Calculated properties

According to HSE06 on r²SCAN+rVV10 geometries, a slab model of the antipolar orthorhombic Pbca ZrO2 (100) surface (free-standing, 6 cation layers) (Miller indices referred to a 10.1 × 5.3 × 5.1 Å cell, 1 HF adsorbed per 27 Å² surface cell on each side) (remark: not checked against measurements; the bare film is only metastable; sensitive to the arrangement of H) has an ionisation potential shift relative to the clean slab (measured from the bulk valence band maximum, averaged over the two faces) of 0.61 eV.
According to r²SCAN+rVV10, a free-standing (101) slab of polar orthorhombic (Pca21) HfO2 with 8 cation layers (polar c axis, F⁻ adsorption on the positive face and H⁺ adsorption on the negative face, 1 of each per 36 Å² surface cell) (remark: not checked against measurements; the bare film is only metastable; sensitive to the arrangement of H) has an ionisation potential shift relative to the clean slab (measured from the bulk valence band maximum, averaged over the two faces) of -0.17 eV.
According to r²SCAN+rVV10, a substrate-free Hf0.5Zr0.5O2 film 8 cation layers thick, cut parallel to the (100) plane of the tetragonal P42/nmc crystal (indexed using lattice parameters 3.6, 3.6 and 5.2 Å, alternating planes of hafnium and zirconium, uptake of 1 HF per 37 Å² cell on each face) (remark: not checked against measurements; the bare film is only metastable; it may have no barrier to the lower form; sensitive to the arrangement of H; only metastable) has an ionisation potential shift relative to the clean slab (measured from the bulk valence band maximum, averaged over the two faces) of 0.41 eV.